First-principles data

Formula, Case, Theory, Remark, Result
"NH2/NH-terminated amorphous Si3N4 (4.3 NH2/nm², 4.3 NH/nm²)", "methanethiol adsorbed, 1.16 nm² cell, gas at 10 Pa", transition-state theory on r²SCAN+rVV10, not checked against measurements; one patch of a glass that a learned potential made; the slab has a lower form, "log10 θ_mol,eq (fractional, non-reactive) at 250 °C -6.5"
"methylated amorphous SiO2 (a model of SiOCH), with 2.8 Si-CH3 and 1.4 OH per nm²", "TaCl5 adsorbed, 1.45 nm² cell, gas at 10 Pa", transition-state theory on rev-vdW-DF2//r²SCAN+rVV10, not checked against measurements; one patch of a glass that a learned potential made; the slab may have a lower form, "log10 θ_mol,eq (fractional, non-reactive) at 250 °C -6.8"
"hydroxylated monoclinic ZrO2(-111), with 4.5 bridging OH per nm²", "HfCl4 adsorbed on a full inhibitor layer of butylphosphonic acid (bound by BuPO3H2 + OH* → PC4H10O3* + H2O; 4.5 per nm²), less one molecule per cell,, 1.33 nm² cell, gas at 10 Pa", transition-state theory on rev-vdW-DF2//r²SCAN+rVV10, not checked against measurements; a better pose may have been missed; the reference layer relaxed to a lower form; with estimated vibrations, "log10 θ_mol,eq (fractional, non-reactive) at 250 °C -9.4"
pristine W(110), "Mo(CO)6 adsorbed on a full inhibitor layer of 1,2,4-triazole (bound by triazole → C2H3N3*; 2.7 per nm²), less one molecule per cell,, 1.48 nm² cell, gas at 10 Pa", transition-state theory on optB88-vdW//r²SCAN+rVV10, not checked against measurements; with estimated vibrations, "log10 θ_mol,eq (fractional, non-reactive) at 250 °C 0.0"
pristine Cu(111), "HfCl4 adsorbed on a full inhibitor layer of diethyl sulfide (bound by Et2S → C4H9S* + ½ H2; 2.7 per nm²), less one molecule per cell,, 1.48 nm² cell, gas at 10 Pa", transition-state theory on r²SCAN+rVV10, not checked against measurements; with estimated vibrations, "log10 θ_mol,eq (fractional, non-reactive) at 250 °C 0.0"
amorphous TiO2 with 4.1×10¹⁴ OH/cm², "TiCl4 adsorbed on a full inhibitor layer of bis(dimethylamino)dimethylsilane (bound by SiMe2(NMe2)2 + H* → SiC4H12N* + C2H7N; 2.0 per nm²), 1.46 nm² cell, gas at 10 Pa", transition-state theory on rev-vdW-DF2//r²SCAN+rVV10, not checked against measurements; one patch of a glass that a learned potential made; with estimated vibrations, "log10 θ_mol,eq (fractional, non-reactive) at 250 °C -8.3"
amorphous HfO2 with 6.7 OH per nm², "methoxo(methyl)bis(methylcyclopentadienyl)hafnium adsorbed on a full inhibitor layer of aniline (bound by aniline + OH* → C6H6N* + H2O; 4.2 per nm²), less one molecule per cell,, 1.19 nm² cell, gas at 10 Pa", transition-state theory on optB88-vdW//r²SCAN+rVV10, not checked against measurements; one patch of a glass that a learned potential made; with estimated vibrations, "log10 θ_mol,eq (fractional, non-reactive) at 250 °C -4.9"
pristine Mo(110), "MoCl5 adsorbed on a full inhibitor layer of ethanethiol (bound by EtSH → C2H5S* + ½ H2; 5.9 per nm²), 1.54 nm² cell, gas at 10 Pa", transition-state theory on rev-vdW-DF2//r²SCAN+rVV10, "not checked against measurements; each molecule is taken to wait as the bound ion; the adsorbed precursor is ionized, so this holds only at about one per cell; with estimated vibrations", "log10 θ_mol,eq (fractional, non-reactive) at 400 °C 0.0"
amorphous WO3 with 4.1 OH per nm² (a model of tungsten's native oxide), "MoO2Cl2 adsorbed on a full inhibitor layer of (dimethylamino)trimethylsilane (bound by SiMe3(NMe2) + H* → SiC3H9* + C2H7N; 2.7 per nm²), less one molecule per cell,, 1.46 nm² cell, gas at 10 Pa", transition-state theory on rev-vdW-DF2//r²SCAN+rVV10, not checked against measurements; one patch of a glass that a learned potential made; with estimated vibrations, "log10 θ_mol,eq (fractional, non-reactive) at 400 °C -9.5"
pristine Ru(0001), "tetrakis(dimethylamido)hafnium adsorbed on a full inhibitor layer of 2,2,6,6-tetramethyl-3,5-heptanedione (enol) (bound by Hthd → C11H19O2* + ½ H2; 1.9 per nm²), less one molecule per cell,, 1.57 nm² cell, gas at 10 Pa", transition-state theory on rev-vdW-DF2//r²SCAN+rVV10, not checked against measurements; with estimated vibrations, "log10 θ_mol,eq (fractional, non-reactive) at 250 °C -9.8"
bare Pt(111), "HfCl4 adsorbed, 1.07 nm² cell, gas at 10 Pa", transition-state theory on r²SCAN+rVV10, its electronic state is in doubt, "log10 θ_mol,eq (fractional, non-reactive) at 250 °C 0.0"
"AlN(0001), with NH2 on three in four of the top Al atoms and NH3 on the rest", "Mo(CO)6 adsorbed, 1.00 nm² cell, gas at 10 Pa", transition-state theory on rev-vdW-DF2//r²SCAN+rVV10, not checked against measurements; the polar slab has an unscreened field, "log10 θ_mol,eq (fractional, non-reactive) at 250 °C -10.1"